LAK on r2SCAN geometries gives an In atom (bonded to 5 O; 3.65 Å from the defect) at an O vacancy (charge 0; the missing O was bonded to 1 In, 1 Ga and 1 Zn; nearest metals In at 1.6 Å, Ga at 1.7 Å, Zn at 1.8 Å, In at 3.7 Å and Zn at 4.0 Å) in InGaZnO4 (amorphous, low density, 4.75 g/cm³) (remark: such values missed their lab check, which had only other elements; a learned potential made the glass) a quadrupole coupling constant C_Q of ¹¹⁵In of -151 MHz.